Computed values

formula  system  functional  remark  result
α-cristobalite SiO2(101) with 4.9 single silanols per nm²  C atom (in C4H13N2Si; bonded to 3 H and N; one of 4 alike) of the adsorbed product of the step O-H* + SiH(NMe2)3 → O-SiH(NMe2)2* + HNMe2, coverage 0.61 per nm²  r2SCAN on r2SCAN+rVV10 geometries  the product may have lower forms  C Bader charge (ground state) 0.40 e; q_Bader(C) with the core hole (hole charge included) -0.78 e; number of electrons gained by the adsorbate on core-hole formation from Bader analysis, which overestimates the charge transfer 0.08; difference between the highest and lowest initial-state C 1s shifts of like atoms 0.32 eV
H-terminated Si0.5Ge0.5(100)-(2×1) (one H per dimer atom)  C atom (in C12H15Ru; bonded to H and 2 C; one of 3 alike) of reacted (benzene)(1,3-cyclohexadiene)ruthenium (turned into C12H15Ru (with H from the slab, on Si)), coverage 0.82 per nm²  r2SCAN on r2SCAN+rVV10 geometries  one random arrangement of the alloy; other products may be lower; less sure, as electrons probably drifted into a level that the hole pulls down  q_Bader(C) with the core hole (hole charge included) -1.23 e; number of electrons gained by the adsorbate on core-hole formation from Bader analysis, which overestimates the charge transfer 0.29
clean TiN(100)  C atom (in C6H18HfN3; bonded to 3 H and N; one of 6 alike) of the adsorbed product of the step Hf(NMe2)4 → Hf(NMe2)3* + NMe2*, coverage 0.86 per nm²  r2SCAN on r2SCAN+rVV10 geometries  the program warned about the relaxation's electronic state; the product may have lower forms; the hole is probably overscreened in this small cell  q_Bader(C) with the core hole (hole charge included) -0.82 e; number of electrons gained by the adsorbate on core-hole formation from Bader analysis, which overestimates the charge transfer 0.66
clean Ru(0001)  C atom (in C5H5Ru; bonded to H, 2 C and Ru; one of 5 alike) of the adsorbed product of the step RuCp2 → Ru(C5H5)* + C5H5*, coverage 0.99 per nm²  r2SCAN on r2SCAN+rVV10 geometries  the product may have lower forms  C Bader charge (ground state) -0.12 e; q_Bader(C) with the core hole (hole charge included) -1.24 e; number of electrons gained by the adsorbate on core-hole formation from Bader analysis, which overestimates the charge transfer 0.85
amorphous Al2O3 surface at a coverage of 7.2 OH per nm²  C atom (bonded to 3 H and Si; one of 3 alike) of intact adsorbed SiMe3F, coverage 0.90 per nm²  r2SCAN on r2SCAN+rVV10 geometries  one small patch, and a learned potential made the glass; the surface is metastable, as it has a lower form  C Bader charge (ground state) -0.75 e; q_Bader(C) with the core hole (hole charge included) -1.41 e; number of electrons gained by the adsorbate on core-hole formation from Bader analysis, which overestimates the charge transfer 0.06; difference between the highest and lowest initial-state C 1s shifts of like atoms 0.40 eV
hydroxylated (-111) surface of monoclinic HfO2 with 2.3 terminal and 2.3 bridging OH groups per nm²  C atom (bonded to H, 2 C and Mg; one of 5 alike) of intact adsorbed MgCp2, coverage 0.76 per nm²  r2SCAN on r2SCAN+rVV10 geometries  partly dissociated, with a bond stretched by over 18%  C Bader charge (ground state) -0.26 e; q_Bader(C) with the core hole (hole charge included) -1.32 e; number of electrons gained by the adsorbate on core-hole formation from Bader analysis, which overestimates the charge transfer 0.17; difference between the highest and lowest initial-state C 1s shifts of like atoms 0.15 eV
clean Ir(111)  C atom (in C14H17Ru; bonded to H, 2 C and Ru; one of 4 alike) of reacted Ru(EtCp)2 (split into C14H17Ru (on Ir) and H (on Ir)), coverage 0.98 per nm²  r2SCAN on r2SCAN+rVV10 geometries  other products may be lower  C Bader charge (ground state) -0.11 e; difference between the highest and lowest initial-state C 1s shifts of like atoms 0.15 eV
hydroxylated m-ZrO2(-111) at a bridging OH coverage of 4.5 nm⁻²  C atom (in C9H17N2O3Zr; bonded to H, O and 2 C; one of 2 alike) of the adsorbed product of the step O-Zr(C5H5)(NMe2)2* + O3 → O-Zr(NMe2)2(C5H5O3)* (earlier: ZrCp(NMe2)3 binds at O-H and loses NMe2 as HNMe2), coverage 0.75 per nm²  r2SCAN on r2SCAN+rVV10 geometries  the product may have lower forms  C Bader charge (ground state) 0.45 e; q_Bader(C) with the core hole (hole charge included) -0.56 e; number of electrons gained by the adsorbate on core-hole formation from Bader analysis, which overestimates the charge transfer 0.14; difference between the highest and lowest initial-state C 1s shifts of like atoms 0.05 eV
bare RuAl(110)  C atom (in CH3; bonded to 3 H, and to 2 Ru of the surface) of reacted SiMe3F (split into C2H6FSi (on Ru) and CH3 (on Ru)), coverage 1.00 per nm²  r2SCAN on r2SCAN+rVV10 geometries  other products may be lower  C Bader charge (ground state) -0.33 e; q_Bader(C) with the core hole (hole charge included) -1.11 e; number of electrons gained by the adsorbate on core-hole formation from Bader analysis, which overestimates the charge transfer 0.72
4H-SiC  (C_i–O_i) defect complex, 4H polytype, charge 0, on the C site with 4 Si at 1.88 to 1.90 Å, atom: C with 2 C at 1.52 to 1.53 Å and 2 Si at 1.72 to 2.01 Å, part of the defect  r2SCAN meta-GGA  -  net Bader charge on C in the ground state -1.23 e
a-Si3N4 with 4.3 NH2/nm² and 4.3 NH/nm²  C atom (bonded to 3 H and N; C-N 1.46 Å) of intact adsorbed Hf(NMe2)4, coverage 0.86 per nm²  r2SCAN on r2SCAN+rVV10 geometries  one small patch, and a learned potential made the glass; the surface is metastable, as it has a lower form; a bond of the surface opens  C Bader charge (ground state) 0.32 e; q_Bader(C) with the core hole (hole charge included) -0.77 e; number of electrons gained by the adsorbate on core-hole formation from Bader analysis, which overestimates the charge transfer 0.10
clean Si(100)-p(2×2) surface with asymmetric dimers  C atom (bonded to H, C and S, and to Si of the surface; one of 2 alike) of intact adsorbed thiophene, coverage 0.85 per nm²  r2SCAN on r2SCAN+rVV10 geometries  -  C Bader charge (ground state) -0.66 e; q_Bader(C) with the core hole (hole charge included) -1.26 e; number of electrons gained by the adsorbate on core-hole formation from Bader analysis, which overestimates the charge transfer 0.46